{"compound": "MgTaCu4", "space_group": "F-43m, No. 216", "system": "(001) biaxial strain, ε = +0.75%", "method": "DFT (PBEsol)", "calculated energy band gap [eV]": 0.00}
{"compound": "Sn2SiPTe2", "space_group": "P-4m2", "system": "on the lattice of Ti2SiPTe2", "method": "optB88-vdW", "N(E) within ~0.2 eV of EF [states/eV per atom]": 0.448}
{"compound": "Al3InS4F4", "space_group": "P3m1, No. 156", "method": "r2SCAN+D3(BJ)", "calculated smallest valence-to-conduction band gap at the same k-point [eV]": 4.041}
{"compound": "Fe4ZnGaN2", "space_group": "P-6m2", "method": "PET-OMat-S (machine-learned potential)", "remark": "doubtful: it relaxed to a cell whose proportions differ from the given one's by over 8%", "bulk modulus K [GPa]": 124}
{"compound": "BaPdAgGa", "space_group": "R3m, No. 160", "method": "DFT-LDA", "volume per atom [Å³ per atom]": 23.3}
{"compound": "MnCo7", "space_group": "Fm-3m, No. 225", "system": "(001) biaxial strain, ε = +2%", "method": "DFT-LDA", "remark": "doubtful", "magnetocrystalline anisotropy energy (positive for an easy axis) [meV atom⁻¹]": -0.035, "uniaxial magnetocrystalline anisotropy constant Ku (positive for easy axis) [MJ/m³]": -0.551, "orbital moment m_orb of the most strongly magnetic element [Bohr magnetons]": 0.018, "E_strain [meV atom⁻¹]": 8.462, "mean in-plane stress (negative in compression) [GPa]": 4.615}
{"compound": "half-Heusler TiNiPb", "method": "r2SCAN meta-GGA", "reciprocal of the direction-averaged inverse hole effective mass [mₑ]": 0.764, "polycrystalline shear modulus in the Voigt-Reuss-Hill approximation [GPa]": 61.17, "polycrystalline Young's modulus (Hill) [GPa]": 157.7, "elastic stiffness c11 [GPa]": 215.5, "elastic stiffness c12 [GPa]": 79.40}
{"compound": "Mg2SnSiN4", "space_group": "I-4, No. 82", "system": "(001) in-plane biaxial strain of -4.5%, no out-of-plane cell relaxation", "method": "r2SCAN meta-GGA", "static relative permittivity": 8.0}
{"compound": "Mn5CoPd3Pt", "space_group": "P4mm, No. 99", "method": "MACE-MPA-0 (machine-learned potential)", "lowest zone-center optical phonon frequency (negative if imaginary) [1/cm]": 58.06}
{"compound": "Pt3Ge", "space_group": "I4/mcm, No. 140", "system": "at 9 gigapascals", "method": "DFT (PBEsol)", "volume per atom [Å³ per atom]": 14.5}
{"compound": "SiAl2C", "space_group": "R-3m", "method": "HISS", "calculated energy band gap [eV]": 0.00}
{"compound": "Ir2Pt5Ge3Si5", "space_group": "R3m", "method": "GAM", "formation energy from the elements [eV atom⁻¹]": -0.04}
{"compound": "VAu", "space_group": "P4/mmm", "method": "RPA@r2SCAN", "remark": "not the ground state; doubtful", "formation energy from the elements [eV atom⁻¹]": 0.04}
{"compound": "ScTiNO2", "space_group": "Imma, No. 74", "method": "SCAN", "formation energy from the elements [eV atom⁻¹]": -2.82}
{"compound": "NaIn2Br3", "space_group": "C2/c, No. 15", "system": "C2 ordering, 56% unlike pairs", "method": "EV93", "me* [mₑ]": 0.46}
{"compound": "TlCdSbBr6", "space_group": "P312, No. 149", "method": "vdW-DF3-opt2", "volume per atom [Å³ per atom]": 35.0}
{"compound": "Sc4LiAg3", "space_group": "P4/mmm, No. 123", "method": "PET-OMAD-S (machine-learned potential)", "volume per atom [Å³ per atom]": 19.5}
{"compound": "Au3Mg4", "space_group": "I4/mmm, No. 139", "system": "(110) biaxial strain, ε = +2.4%", "method": "HSE06 hybrid DFT", "volume per atom [Å³ per atom]": 19.3}
{"compound": "ReWSe4", "space_group": "P-3m1, No. 164", "system": "at 6 gigapascals", "method": "DFT-LDA", "N(E) within ~0.4 eV of EF [states/eV per atom]": 0.485}
{"compound": "Na4TeO5", "space_group": "I4, No. 79", "method": "HSE06 hybrid DFT", "me* [mₑ]": 0.48}
{"compound": "Al5Ga2P6As", "space_group": "R3m, No. 160", "system": "at 3 gigapascals", "method": "DFT (PBEsol)", "reciprocal of the direction-averaged inverse hole effective mass [mₑ]": 0.378}
{"compound": "C10H8N2", "space_group": "P2_1/c, No. 14", "system": "at 4.5 gigapascals", "method": "rVV10", "reciprocal of the direction-averaged inverse hole effective mass [mₑ]": 2.172}
{"compound": "Zr2Ti2W3N7", "space_group": "R3m, No. 160", "method": "DFT (PBEsol)", "density [g/cc]": 10.72, "mean nearest-neighbor separation [angstrom]": 2.145, "a [angstrom]": 3.067, "lattice parameter c [angstrom]": 52.95, "average distance from the W site to its 6 nearest neighbors [angstrom]": 2.164}
{"compound": "CdHg5SSe5", "space_group": "P3m1, No. 156", "method": "SOGGA11", "formation energy from the elements [eV atom⁻¹]": -0.31}
{"compound": "Fe3Co3Cu4", "space_group": "P3m1, No. 156", "method": "MACE-MPA-0 (machine-learned potential)", "remark": "without LO-TO splitting", "highest Γ-point phonon frequency [1/cm]": 235}
{"compound": "AgAl3In2Se8", "space_group": "P-4, No. 81", "method": "HLE16", "reciprocal of the direction-averaged inverse hole effective mass [mₑ]": 1.347, "median optical transition energy [eV]": 6.052}
{"compound": "Zr3Ta4C7", "space_group": "R3m, No. 160", "system": "(0001) in-plane biaxial strain of -4.5%, no out-of-plane cell relaxation", "method": "vdW-DF-cx", "N(E) within ~0.4 eV of EF [states/eV per atom]": 0.258}
{"compound": "MgLiCuGeSTe3", "space_group": "P1, No. 1", "method": "DFT (PBEsol)", "calculated smallest valence-to-conduction band gap at the same k-point [eV]": 0.636}
{"compound": "Cs2MnF6", "space_group": "P-3m1", "system": "+2% biaxial strain in the (0001) plane", "method": "HSE06 hybrid DFT", "max. atomic spin moment ms [Bohr magnetons]": 2.889}
{"compound": "InGaMgS4", "space_group": "R3m, No. 160", "method": "SCAN+rVV10", "formation energy from the elements [eV atom⁻¹]": -0.96}
{"compound": "RbCuC2", "space_group": "P4/mmm, No. 123", "method": "DFT-LDA", "calculated energy band gap [eV]": 1.64}
{"compound": "Nb11Ru", "space_group": "Immm, No. 71", "system": "+1.5% uniaxial strain parallel to [010]", "method": "DFT (PBEsol)", "volume per atom [Å³ per atom]": 17.1}